Calculated properties

1. Mg₇NiO₈ in No. 166, temperature: 300: Boltzmann equation in r2SCAN+U r2SCAN+U BTE mode-averaged phonon linewidth normalized by frequency at 300 K 0.81 %
2. Cu2SO4 in Fddd, temperature: 300: Boltzmann equation in r2SCAN+U r2SCAN+U BTE mode-averaged phonon linewidth normalized by frequency at 300 K 18.13 %
3. Fe₂PdF₆ in No. 136, temperature: 300, grain: 50: Boltzmann equation in r2SCAN+U r2SCAN+U BTE mode-averaged phonon linewidth normalized by frequency at 300 K 2.66 %, κC/(κP + κC) at T = 300 K (r2SCAN+U phonon BTE) 7.76 %
4. TlCuO in I-4m2, temperature: 300: Boltzmann equation in r2SCAN+U r2SCAN+U BTE mode-averaged phonon linewidth normalized by frequency at 300 K 8.93 %
5. Co₄Mn₅O₁₀ in No. 9, temperature: 300: Boltzmann equation in r2SCAN+U r2SCAN+U BTE mode-averaged phonon linewidth normalized by frequency at 300 K 1.95 %, κC/(κP + κC) at T = 300 K (r2SCAN+U phonon BTE) 12.91 %
6. Zn₂Ni₂PdPtO₈ in No. 17, temperature: 300, grain: 50: Boltzmann equation in r2SCAN+U r2SCAN+U BTE mode-averaged phonon linewidth normalized by frequency at 300 K 0.76 %, κC/(κP + κC) at T = 300 K (r2SCAN+U phonon BTE) 0.92 %
7. CrWO₄ in No. 65, temperature: 300: Boltzmann equation in r2SCAN+U r2SCAN+U BTE mode-averaged phonon linewidth normalized by frequency at 300 K 0.87 %, κC/(κP + κC) at T = 300 K (r2SCAN+U phonon BTE) 0.52 %
8. CuCdPt₂O₆ in No. 65, temperature: 300: Boltzmann equation in r2SCAN+U r2SCAN+U BTE mode-averaged phonon linewidth normalized by frequency at 300 K 0.65 %, κC/(κP + κC) at T = 300 K (r2SCAN+U phonon BTE) 0.55 %
9. Mn₂TiO₆ in No. 162, temperature: 300: Boltzmann equation in r2SCAN+U r2SCAN+U BTE mode-averaged phonon linewidth normalized by frequency at 300 K 1.17 %, κC/(κP + κC) at T = 300 K (r2SCAN+U phonon BTE) 2.41 %
10. K₂Cu₂(SeO₃)₃ in No. 14, temperature: 300: Boltzmann equation in r2SCAN+U r2SCAN+U BTE mode-averaged phonon linewidth normalized by frequency at 300 K 4.00 %, κC/(κP + κC) at T = 300 K (r2SCAN+U phonon BTE) 33.00 %
11. MnGe(BO₃)₂ in No. 148, temperature: 300: Boltzmann equation in r2SCAN+U r2SCAN+U BTE mode-averaged phonon linewidth normalized by frequency at 300 K 1.01 %, κC/(κP + κC) at T = 300 K (r2SCAN+U phonon BTE) 2.04 %
12. NiPtCr₂O₆ in No. 146, temperature: 300: Boltzmann equation in r2SCAN+U r2SCAN+U BTE mode-averaged phonon linewidth normalized by frequency at 300 K 0.64 %, κC/(κP + κC) at T = 300 K (r2SCAN+U phonon BTE) 0.43 %